DFT results

Formula & Case & Theory & Remark & Result \\
\hline
amorphous SiO2 with 4.1 OH per nm², carrying the product of O-H* + RuCpEt(CO)2 → O-Ru(C5H5)(CO)2* + C2H6 & reaction Ru(C5H5)(CO)2* + H2 → RuH(CO)2* + CpH, 1.45 nm² cell & r2SCAN+rVV10 & not checked against measurements; one patch of a glass that a learned potential made; the precursor's own reaction is doubtful; the slab has a lower form & ΔE‡ (from the adsorbed state) 1.91 eV; ΔETS (vs. separated reactants) 1.81 eV; reaction energy from the separated reactants to the separated products 1.30 eV \\
H-covered Si(110) surface, apart from the reacting sites & reaction SiCl2(g) → SiCl2* (addition to dangling bonds; the Si atom bridges the two sites) at two bonded surface atoms (bare Si and bare Si), A = 1.25 nm² per surface cell & r2SCAN+rVV10 & this method missed its lab check on barriers; no saddle was found & activation energy from the start of the reaction path 0.00 eV \\